First-principles data

According to Meep, on r²SCAN, PtInGe (space group P4/nmm) has a polarization extinction ratio (PER) of the wire grid at 365 nm of 24.0 dB and a wire grid polarizer transmission (365 nm) of 65 %.

According to r2SCAN, CoTl₂F₅ (space group #123) has a formation enthalpy of -2.06 eV atom⁻¹.

At the r2SCAN level, BiCdO3 (space group R3) shows a K0 of 116 GPa.

At the r²SCAN+rVV10 level, the (001) surface plane of La₅SbTe₄ (space group #139) shows a γ_surf of 0.56 J m-2.

According to Boltzmann equation in r²SCAN, HgBiO₃ (space group #146) has an average relative linewidth ⟨Γ/ω⟩ at room temperature from the r2SCAN phonon Boltzmann equation of 14.50 %.

At the r2SCAN level, V5Si3N (space group P63/mcm) shows a K0 of 216 GPa.

According to r2SCAN, Cu2TeBr (space group P4mm) has a mean atomic volume of 24.4 Å^3/atom.

According to r2SCAN, Sc6Se2S3 (space group C2/m) has a formation enthalpy of -1.80 eV atom⁻¹.

According to r2SCAN, BeGeAs2 (space group I-42d) has a K0 of 77 GPa.

According to r2SCAN, Ni2Ru (space group Immm) has an elastic shear modulus of 106 GPa and an E of 271 GPa.

According to r²SCAN+rVV10, ordered Mg₀.₅Hg₀.₅S (space group #115) has a mean atomic volume of 23.9 Å^3/atom.

According to AMSET without the carriers' screening of phonons (r²SCAN's bands fitted to HSE06's, with spin-orbit coupling), chalcopyrite SnZnP₂ (space group #122) has a μh (AMSET, 600 K) of 86 cm² V⁻¹ s⁻¹, a maximum p-type power factor at 600 K from AMSET of 52.3 μW/(cm K²), a Seebeck coefficient calculated with AMSET at 600 K and a hole concentration of 10¹⁹ cm⁻³ of 420 μV K⁻¹, a dimensionless figure of merit at 600 K, optimized over hole concentration, for an assumed phonon thermal conductivity of 1.31, a hole drift mobility along the second-best axis at T = 600 K from AMSET of 87 cm² V⁻¹ s⁻¹ and a Fröhlich scattering rate for holes in the pristine material at 600 K of 37.8 per ps.